Compound  Space group  Method  Average volume per atom [Å3/atom]
Ra2OBrF  P3m1, no. 156  r2SCAN+rVV10  28.4
NpPd2Na2S4  C2/m, no. 12  r2SCAN  20.5